Calculated properties

At the HSE06 ΔSCF on r2SCAN geometries level, a Ga atom (with a share of the trapped electrons; neighbours O at 1.87, 1.88 and 1.92 Å; nearest metal Ga at 2.41 Å; 2.88 Å from the defect) at interstitial H (charge -1; as a hydroxyl; nearest metals Ga at 2.6 Å, Ga at 2.7 Å, Ga at 2.8 Å, Ga at 2.9 Å and Ga at 3.0 Å) in amorphous In-Ga-O with In:Ga = 1:5 (remark: not checked against measurements; a learned potential made the glass; metals trap two of the electrons, and in HSE06 such forms are almost never as stable as charge +1; includes a lasting rearrangement of the glass; without the cell's charged background, about 0.2 eV higher per unit of positive charge) shows a ΔE_B(Ga 2p) with respect to the pristine-film Ga average of -0.66 eV.
According to rev-vdW-DF2, the reaction N2H4* → 2 NH2* on Ir(211) precovered with 1.6 hfac per nm² (1.82 nm² cell, hfac: hexafluoroacetylacetonate) has a stretched N–N distance of the dissociating bond in the transition state of 1.87 Å, a ν‡ (magnitude of the imaginary frequency, fixed slab) of 369 cm⁻¹, a net Bader charge of the adsorbate at the transition state of 0.11 e and a ΔZPE‡ (forward) of -0.12 eV.
At the DFT (PBEsol) level, the band of the Si-O stretch of OH bonded to Ru and Si (one mode per cell) at the reacting site after the step O-Ru(C5H5)* + HCOOH → O-Ru(O2CH)* + CpH (earlier: RuCp2 binds at O-H and loses Cp as CpH) on low-cristobalite SiO2(101) (single-silanol coverage: 4.9 nm⁻²) (1.6 nm² surface cell) (remark: not checked against measurements; the product may have lower forms; less sure, as it couples to atoms that were held) shows an IR intensity per cell with the field normal to the surface of 22 km/mol.
At the LAK on r2SCAN geometries level, the F-43m InSb host with tin incorporated at 1.56% of the indium lattice positions (2.3×10²⁰ cm⁻³) (ordered neutral dopants, r2SCAN+rVV10 lattice parameters of the pristine host, spin-orbit coupling neglected) (remark: the same calculation in HSE06 missed its lab check) shows a calculated ΔE_g (undoped host, same electron density, jellium background) of -0.003 eV.
According to RPBE//r2SCAN+rVV10, the ligand transfer O* + PCl3 → O-PCl2* + Cl*, which hands Cl to a top Al atom (originally bonded to 3 O) on bare (0001) surface of α-Al2O3 (1.37 nm² supercell) (remark: not checked against measurements) has an energy of reaction at the most stable site found, referenced to the separated reactants of -1.03 eV.
According to DFT (PBEsol), substitutional Os (Pt site) at the 1/2⟨110⟩ dislocation of 60° character in platinum (Pt) (#225) (1/2⟨110⟩(111) slip system, dislocation line along ⟨110⟩, one defect every 8.3 Å along the dislocation) has a nearest-neighbor distance of Os at the dislocation core of 2.68 Å, a Löwdin atomic charge of Os at the dislocation core of 0.18 e, a distance from the dislocation core center to the most stable site of 5.3 Å and a ΔV/V (Voronoi) of its most favorable site in the clean core of -1.1 %.
At the r2SCAN meta-GGA level, an In atom (bonded to 6 O; 3.92 Å from the defect) (the higher in shift of 2 such) at interstitial H (charge -1; as H on metal; nearest metals Zn at 1.7 Å, In at 1.9 Å, In at 2.2 Å, In at 2.8 Å and In at 3.2 Å) in a-InGaZnO (In:Ga:Zn = 3:1:2) (remark: not checked against measurements; a learned potential made the glass; usually not the lowest form at this charge; without the cell's charged background, about 0.2 eV higher per unit of positive charge; with the core hole its sign may differ) shows a ΔE_B(In 1s, initial state) with respect to the pristine-film In average of 0.28 eV and an initial-state chemical shift of the In 1s XPS binding energy from the same atom's defect-free value of 0.28 eV.
According to r2SCAN meta-GGA, an O atom (bonded to 3 Ga; 2.83 Å from the defect) at an O vacancy holding one H (charge +1; as H on metal; the missing O was bonded to 1 In, 2 Ga and 1 Zn; nearest metals Ga at 1.8 Å, Zn at 2.1 Å, Ga at 2.3 Å, In at 2.4 Å and Ga at 3.5 Å) in a-InGaZnO (In:Ga:Zn = 1:4:1) (remark: not checked against measurements; a learned potential made the glass; without the cell's charged background, about 0.2 eV higher per unit of positive charge; with the core hole its sign may differ) has a ΔE_B(O 1s, initial state) with respect to the pristine-film O average of 0.45 eV and an initial-state chemical shift of the O 1s XPS binding energy from the same atom's defect-free value of 0.37 eV.
According to HSE06 hybrid DFT, Be on B's site next to Si on B's site in h-BN (P63/mmc) (at the measured lattice, charge +1, spin 1/2, about C1 symmetry, nucleus: Si with 4 N at 1.63 to 1.99 Å, part of the defect, 4.06 Å from the atom with the most spin) (remark: the isotropic part lacks core polarization) has a smallest-magnitude principal value of the ²⁹Si hyperfine tensor of 1.41 MHz, a ²⁹Si A-tensor principal component of second-largest magnitude of 1.90 MHz and a ²⁹Si HF tensor principal value A_ii (largest in magnitude) of 2.13 MHz.
At the HSE06 on r2SCAN geometries level, an O atom (bonded to 1 Ga and 3 Zn at 1.81 to 2.36 Å) in a-InGaZnO (In:Ga:Zn = 1:3:6) (non-defective cell, melt-quench realization 5) (remark: such values missed their lab check; a learned potential made the glass) shows a ¹⁷O quadrupolar coupling constant C_Q of 4.29 MHz.
According to r2SCAN+rVV10, the ligand transfer F* + Zn(C2H5)2 → C2H5* + ZnF(C2H5), which hands C2H5 to a top Zr atom (originally bonded to 6 F) on β-ZrF4(-111) (1.80 nm² cell) has a zero-point correction to the activation barrier from the adsorbed state of 0.02 eV, a ZPE correction to E_TS (referenced to separated reactants) of 0.02 eV and a zero-point energy contribution to the adsorption energy prior to reaction of 0.01 eV.
According to HSE06 hybrid DFT, tantalum interstitial migration in A-type lanthana (path: the lowest for long-range travel within one plane, charge +2) (remark: a rival form or path lies close; not checked against measurements) has an activation volume for migration (positive when the barrier increases with pressure) of 17.2 Å3.
At the rev-vdW-DF2 level, Al(C2H5)Cl2 adsorbed on Al-terminated D023-ZrAl3(110) (remark: this method missed its lab check) shows an adsorption energy (negative values indicate binding) of -2.01 eV and a formation energy w.r.t. Al(s) + CH4(g) + HCl(g) + H2(g) of -2.76 eV.
At the HSE06 ΔSCF level, a Ga atom (bonded to 3 N at 1.93 to 1.94 Å; 1.9 Å from the defect's centre; 3.4 Å into the GaN from the interface at the Ga face (0001) of GaN) at an N vacancy (charge +1; 3.9 Å into the GaN from the interface at the Ga face (0001) of GaN) in a stack of SiO2/GaN system (polar GaN orientations) (remark: atoms' shifts narrowly missed their lab check; one small model of the interface) shows a Ga 2p chemical shift relative to the same atom in the absence of the defect of 0.58 eV.
According to rev-vdW-DF2, the reaction SiH3Cl* → SiH3* + Cl* on Co/Si-terminated CoSi(100) precovered with 1.9 (Cp) per nm² (1.56 nm² cell) (remark: this method missed its lab check on clean surfaces' barriers; the barrier may be too high, as the path starts above the reactants' lowest state; the clean surface's value is doubtful; the clean surface's cell may differ in width) has a ΔΔE_TS (covered − clean, each vs. gas phase) of 0.08 eV.
According to collision-limit rate theory on CCSD(T)//ωB97X-D3(BJ), the gas-phase ligand exchange TiHCpCl2 + BH3 → TiH2CpCl + BH2Cl (remark: not checked against measurements; no saddle was found, and the real rate may be far lower; the pair may be trapped as a complex) has a log10 of the upper-bound bimolecular rate constant in cm³/(molecule·s) at 100 °C (high-pressure limit) of -22.2, a log10 of the upper-bound bimolecular rate constant in cm³/(molecule·s) at 200 °C (high-pressure limit) of -19.2, a log10 of the upper-bound bimolecular rate constant in cm³/(molecule·s) at 300 °C (high-pressure limit) of -17.3 and a log10 of the upper-bound bimolecular rate constant in cm³/(molecule·s) at 400 °C (high-pressure limit) of -15.9.